Calculated properties

ordered Hf0.5Zr0.5O2 (Cmmm, no. 65), Se atom occupying an O lattice site (SeO), Wyckoff 4j, CN = 2 (Hf) + 1 (Zr), ⟨d⟩ = 2.10 Å by DFT (r2SCAN) -> distance from the Se atom to its nearest neighbour, O (charge +6) 1.68 Å, displacement of the Se atom from the lattice site (charge +6) 1.74 Å, distance from the Se atom to its nearest neighbour, O (charge +4) 1.76 Å, displacement of the Se atom from the lattice site (charge +4) 1.66 Å, distance from the Se atom to its nearest neighbour, Zr (charge 0) 2.49 Å, displacement of the Se atom from the lattice site (charge 0) 0.67 Å